DFT results

Ba3RuO5 in Immm was studied in GGA-PBEsol, where its electronic density of states near the Fermi level (within about 0.2 eV) equals 0.395 states/eV per atom, its spin polarization near the Fermi level equals -33.23 % and its largest on-site spin moment equals 0.399 Bohr magnetons.
Within vdW-DF-C09, Ba2IrCuO6 in I4/m (remark: doubtful: a missing or small moment may come from starting with too little spin, or none) is found to have an electronic density of states near the Fermi level (within about 0.2 eV) of 1.025 states/eV per atom and a largest on-site spin moment of 0.002 Bohr magnetons.
Mn2Fe3Al4 in P-3m1 (at 8 GPa) was studied in WC, where its electronic density of states near the Fermi level (within about 0.2 eV) equals 0.828 states/eV per atom, its spin polarization near the Fermi level equals -24.76 % and its largest on-site spin moment equals 1.579 Bohr magnetons.
Hf3Ni2Si3Ge in Cm was studied in HSE, where its electronic density of states near the Fermi level (within about 0.2 eV) equals 0.237 states/eV per atom.
Zr3NbAl2C2 in P3m1 was studied in r²SCAN, where its electronic density of states near the Fermi level (within about 0.2 eV) equals 0.365 states/eV per atom, its shear modulus (VRH average) equals 101.7 GPa, its polycrystalline Young's modulus (Hill) equals 246.4 GPa, its elastic stiffness coefficient c11 equals 276.7 GPa, its elastic stiffness coefficient c12 equals 65.65 GPa and its elastic stiffness coefficient c13 equals 87.46 GPa.
Within MS1, V4AlSn in I422 is found to have an electronic density of states near the Fermi level (within about 0.2 eV) of 0.900 states/eV per atom.
Within r²SCAN, Nb2Se3 in P21/m (shear strain of +1.5% between the [001] and [010] directions) is found to have an electronic density of states near the Fermi level (within about 0.2 eV) of 0.461 states/eV per atom, a total energy per atom referenced to zero strain of 0.669 meV/atom and a shear stress τ of 0.691 GPa.
WTaSe4 in Cmm2 was studied in rev-vdW-DF2, where its electronic density of states near the Fermi level (within about 0.2 eV) equals 0.522 states/eV per atom.
Hf2Zr4CoSn2 in Amm2 was studied in r²SCAN, where its electronic density of states near the Fermi level (within about 0.2 eV) equals 0.857 states/eV per atom, its shear modulus (VRH average) equals 61.92 GPa, its polycrystalline Young's modulus (Hill) equals 158.5 GPa, its Hill-averaged Poisson ratio equals 0.280, its polycrystalline longitudinal sound velocity equals 4.769 km/s and its polycrystalline transverse sound velocity equals 2.638 km/s.
BAl3N2P2 in P3m1 was studied in r²SCAN, where its electronic density of states near the Fermi level (within about 0.2 eV) equals 0.125 states/eV per atom.
Within HSE, Pt3In in I4/mmm (+2.4% uniaxial strain along [110]) is found to have an electronic density of states near the Fermi level (within about 0.2 eV) of 0.498 states/eV per atom, a mean magnitude of the group velocity on the Fermi surface of 5.238 10⁵ m/s, a total energy per atom referenced to zero strain of 1.952 meV/atom and a uniaxial stress (+ tensile, − compressive) of 1.606 GPa.
Within OFR2, BaMgCu in P4/nmm is found to have an electronic density of states near the Fermi level (within about 0.2 eV) of 0.780 states/eV per atom.
LaAgPb2Al in I-4m2 (lattice parameters set to LaAgGa2Al values) was studied in HSE, where its electronic density of states near the Fermi level (within about 0.2 eV) equals 0.321 states/eV per atom.
Within LDA (VWN), Ca5Au4Ga in P4/mmm (remark: doubtful) is found to have an electronic density of states near the Fermi level (within about 0.2 eV) of 0.696 states/eV per atom.
Within HSE, Co2NiCuAl4 in Amm2 is found to have an electronic density of states near the Fermi level (within about 0.2 eV) of 0.220 states/eV per atom.
Ru2NiGa2 in I4mm (lattice parameters set to Ru2NiAl2 values) was studied in GGA-PBEsol, where its electronic density of states near the Fermi level (within about 0.2 eV) equals 1.261 states/eV per atom.
Within HSE, Pd2Co3Pt2Ni in I-4m2 (lattice parameters set to Fe2Co3Pt2Ni values) is found to have an electronic density of states near the Fermi level (within about 0.2 eV) of 0.345 states/eV per atom, a spin polarization near the Fermi level of -34.22 % and a largest on-site spin moment of 2.342 Bohr magnetons.
Within PBEsol+SOC, ScPt5Sb in P4/mmm (+3.6% uniaxial strain parallel to [100]) is found to have an electronic density of states near the Fermi level (within about 0.2 eV) of 0.162 states/eV per atom.
Ca2Fe2N3 in C2/m (-2.4% uniaxial strain parallel to [010]) was studied in SCAN+rVV10, where its electronic density of states near the Fermi level (within about 0.2 eV) equals 0.646 states/eV per atom.
NbTi2S2Se4 in P3m1 was studied in rev-vdW-DF2, where its electronic density of states near the Fermi level (within about 0.2 eV) equals 0.469 states/eV per atom.
Within HSE, Ta5Ag in C2/m is found to have an electronic density of states near the Fermi level (within about 0.2 eV) of 0.612 states/eV per atom.
Mg3Y3Au2Cu in P-62m ((11-20) in-plane biaxial strain of +2.4%) was studied in GGA-PBEsol, where its electronic density of states near the Fermi level (within about 0.2 eV) equals 0.790 states/eV per atom, its total energy per atom referenced to zero strain equals 7.352 meV/atom and its direction-averaged in-plane stress σip (positive for tension) equals 2.238 GPa.
TaRh3Co3Al in Amm2 (shear strain of +2.25% between the [001] and [010] directions) was studied in HSE, where its electronic density of states near the Fermi level (within about 0.2 eV) equals 0.482 states/eV per atom, its total energy per atom referenced to zero strain equals 2.520 meV/atom and its shear stress τ equals 2.800 GPa.
Within r²SCAN, ZrPd7 in Fm-3m (under 3 GPa) is found to have an electronic density of states near the Fermi level (within about 0.2 eV) of 0.722 states/eV per atom, a shear modulus (VRH average) of 66.59 GPa, a polycrystalline Young's modulus (Hill) of 179.8 GPa, an elastic stiffness coefficient c11 of 247.8 GPa, an elastic stiffness coefficient c12 of 176.1 GPa and an elastic stiffness coefficient c44 of 100.7 GPa.